DFT results

formula & space group & theory & remark & result \\
\hline
hexagonal TlRhLa & P-62m, no. 189 & r2SCAN & - & real part of the relative permittivity at 633 nm 2.6; absorptive part ε2 of the complex permittivity for 633 nm light 20 \\
tetragonal Cu2La3 & P4/mbm, no. 127 & r2SCAN & - & La 5d partial density of states at the Fermi level per eV per La atom 1.34; La 4f partial density of states at the Fermi level per eV per La atom 0.13; Cu 3d partial density of states at the Fermi level per eV per Cu atom 0.094 \\
monoclinic ordered Sr0.5Ca0.5MgCl4 & P2/m, no. 10 & HSE06 & - & calculated band gap 6.1 eV \\
monoclinic SnInAgMg & Cm, no. 8 & r2SCAN & - & σ_abs/V for a small spherical nanoparticle in water at λ = 400–700 nm 9.4 μm²/μm³; σ_abs/V for a small spherical nanoparticle in water at λ = 700–1350 nm 3.6 μm²/μm³ \\
triclinic V12Sr16O39 & P1, no. 1 & r²SCAN+U & - & me* at 8° from the (010) plane normal 0.26 m0; electron effective mass along a 1.9 m0 \\
monoclinic Zr2CN & C2/c, no. 15 & r2SCAN & metallic, and in good metals electrons carry most of the heat & B/G 1.35; longitudinal sound velocity 8.44 km s⁻¹; vt 5.15 km s⁻¹; average sound velocity 5.69 km s⁻¹; Debye temperature θD 728 K; minimum lattice thermal conductivity 1.9 W/(m K) \\
hexagonal NiTi2P2 & P63/mmc, no. 194 & r2SCAN & - & ρ × λ (worst axis) 35.9 ×10⁻¹⁶ Ω m² \\
Sc2HfZr5 & I4mm & r2SCAN & - & magnetic moment per atom 0.0 Bohr magnetons per atom \\
monoclinic NpAg5O5 & C2/m, no. 12 & HSE06 & - & calculated minimum direct energy gap 0.39 eV; calculated band gap with SOC 0.22 eV; calculated direct gap Eg,dir with spin-orbit coupling included 0.35 eV \\
orthorhombic In2ScY & Cmmm, no. 65 & r2SCAN & - & average volume per atom 24 A^3/atom \\
tetragonal ordered LaAg2In0.5Al1.5 & P-4m2, no. 115 & r2SCAN & - & dNN(Ag–Al) 2.56 Å; dNN(Ag–In) 2.74 Å; dNN(La–Ag) 3.40 Å \\
tetragonal Al2PdRhLa & P4/nmm, no. 129 & r2SCAN & - & Bader partial charge averaged over La sites 1.57 e; Bader partial charge averaged over Rh sites -1.93 e; Bader partial charge averaged over Pd sites -2.60 e; Bader partial charge averaged over Al sites 1.48 e \\